compound, space group, system, method, remark, result, expt.
rhombohedral MgCdZn₂O₄, R3m, -, DSH, -, theoretical band gap 2.9 eV, -
Mg2CdZn2Se5, R3m, +0.5% biaxial strain in the (0001) plane, PET-OMat-S (machine-learned potential), -, "energy relative to the unstrained cell 0.362 meV/atom; mean in-plane stress, positive in tension 0.445 GPa", -
orthorhombic Sr₂CdSe₃, Immm, -, DFT (PBEsol), -, mean electron effective mass 0.16 m_e, -
orthorhombic In₄AuAs₅, Imm2, -, DFT (PBEsol), -, theoretical band gap 0.0 eV, -
monoclinic K₂S₂O₅, P2₁/m, "-2.25% biaxial strain parallel to (001), zero out-of-plane strain", HSE06 hybrid DFT, -, mean distance to the nearest neighbour 1.751 Å; shortest distance from K to its first shell of neighbours 2.653 Å; longest distance from K to its first shell of neighbours 2.986 Å, -
tetragonal InAlP₂, I-42d, biaxially strained by +1.5% in the (001) plane, PET-OMat-S (machine-learned potential), without LO-TO splitting, highest zone-center phonon frequency 417 cm-1, -
Cd5HgZn2S8, P3m1, -, PET-OMAD-S (machine-learned potential), without LO-TO splitting, highest zone-center phonon frequency 326 cm-1, -
rhombohedral CuSiAsS, R3m, -, HISS, -, theoretical band gap 1.3 eV, -
Ba3SrH6Br2, Cm, -, DFT (PBEsol), -, static dielectric constant 11, -
tetragonal B₃N₂P, I-4m2, biaxially strained by +0.75% in the (110) plane, r2SCAN meta-GGA, without LO-TO splitting, highest zone-center phonon frequency 1039 cm-1, -
tetragonal VGeAs, I4mm, -, HSE06 hybrid DFT, -, lowest optical phonon at the zone centre (negative if imaginary) 171.6 cm⁻¹, -
B19 WIr, -, -, HSE12+SOC, without LO-TO splitting, highest zone-center phonon frequency 190 cm-1, -
orthorhombic CaAlNO, Pmc2₁, -, HSE06+BSE, -, refractive index at 589 nm with excitons 2.130, -
orthorhombic strontium disulfide (SrS₂), Immm, -, HSE06 hybrid DFT, -, volume 27 Å³/atom, -
TaSe2, R-3m, -1.5% uniaxial strain along [11-20], r2SCAN+D3(BJ), -, lattice constant c 19.27 Å; density 8.461 g/cm³; mean distance to the nearest neighbour 2.584 Å; shortest distance from Se to its first shell of neighbours 2.584 Å; longest distance from Se to its first shell of neighbours 2.592 Å; mean transverse strain 0.261 %, "unstrained TaSe2 (3R, R-3m): a = 3.428, c = 19.1 Å (phase reported at Ta excess x 0.03-0.25); unstrained TaSe2 (CdCl2 type, R-3m): density 8.593 g/cm³ (powder, X-ray density)"
tetragonal KCuCl₂, I-42d, biaxially strained by -0.75% in the (001) plane, MS1, -, volume 25 Å³/atom, -
rhombohedral Zn₂Sc₃InO₈, R-3m, lattice parameters set to Zn₂Al₃InO₈ values, DFT (PBEsol), without LO-TO splitting, highest zone-center phonon frequency 761 cm-1, -
trigonal B₃N₂As, P3m1, at a pressure of 2 GPa, GFN1-xTB (tight binding), -, volume 8 Å³/atom, -
tetragonal CuHg₂AlSe₄, I-4, -, SevenNet-l3i5 (machine-learned potential), -, shear modulus (Hill average) 16.76 GPa; Young's modulus (Hill average) 45.23 GPa; elastic constant C11 64.60 GPa; elastic constant C12 43.15 GPa; elastic constant C13 43.27 GPa; elastic constant C33 62.07 GPa, -
rhombohedral ScZn₃GaO₆, R3m, -, PET-MAD-S 1.6+D3(BJ) (machine-learned potential), -, shear modulus (Hill average) 56.43 GPa; Young's modulus (Hill average) 152.4 GPa; elastic constant C11 256.4 GPa; elastic constant C12 140.4 GPa; elastic constant C13 114.3 GPa; elastic constant C33 277.6 GPa, -
trigonal NiCuSb₂, P-3m1, biaxially strained by +1% in the (11-20) plane, optB88-vdW, -, density of states within about 0.2 eV of the Fermi level 0.381 states/eV per atom; mean Fermi velocity 7.348 10⁵ m/s, -
orthorhombic SnGeSi, Imm2, -, optB88-vdW, -, theoretical band gap 0.0 eV, -
LiHfRhPb, F-43m, -, BLYP, -, volume 18 Å³/atom, -
tetragonal Pt₈Ni₂ZnHg, I4/mmm, -, HSE06 hybrid DFT, -, density of states within about 0.4 eV of the Fermi level 0.401 states/eV per atom; spin polarisation near the Fermi level -13.66 %; largest spin moment on one atom 1.359 μB; energy of mixing from Pt4NiZn and Pt4NiHg in the P4/mmm structure 9.599 meV/atom, -
tetragonal AgHg₂GaTe₄, I-42m, biaxially strained by -2.4% in the (001) plane, r2SCAN meta-GGA, -, lattice constant a 6.308 Å; lattice constant c 13.06 Å; density 6.958 g/cm³; mean distance to the nearest neighbour 2.702 Å; shortest distance from Te to its first shell of neighbours 2.638 Å; longest distance from Te to its first shell of neighbours 2.828 Å, -
trigonal GaAl₂As₃, P3m1, biaxially strained by +1.6% in the (11-20) plane, PBEsol+D3, -, "energy relative to the unstrained cell 5.482 meV/atom; mean in-plane stress, positive in tension 2.373 GPa", -
trigonal SrCa₂P₂, P-3m1, -, AM05, -, hole mass (harmonic mean over directions) 0.674 m_e; shear modulus (Hill average) 23.37 GPa; Young's modulus (Hill average) 59.17 GPa; elastic constant C11 75.57 GPa; elastic constant C12 34.57 GPa, -
rhombohedral Ba₂AuCu, R3m, +1.2% uniaxial deformation along [1-100], TM, -, theoretical band gap 0.0 eV, -
trigonal Ag₂GaAlO₄, P-3m1, -, PBEsol0, -, theoretical band gap 3.1 eV, -
orthorhombic Sr₂Mg₂CdAgSn₄, C222, -, MS-PBEl, -, density of states within about 0.4 eV of the Fermi level 0.274 states/eV per atom; energy of mixing from SrMgAgSn2 and SrMgCdSn2 in the I-4m2 structure -4.866 meV/atom, -
trigonal Cd₃BeS₂Te₂, P3m1, at a pressure of 6 GPa, PET-MAD-S 1.6 (machine-learned potential), -, lowest optical phonon at the zone centre (negative if imaginary) 11.25 cm⁻¹, -
Mg2SiO4, P-3m1, -, AM05, -, mean electronic relative permittivity 2.812; long-wavelength refractive index (mean over directions) 1.677; birefringence (extraordinary less ordinary index) 0.025, "Mg2SiO4 (forsterite, Pnma): size of the birefringence 0.035 (at 589 nm, gamma minus alpha); Mg2SiO4 (olivine): refractive index 1.651 (at 589 nm, mean index)"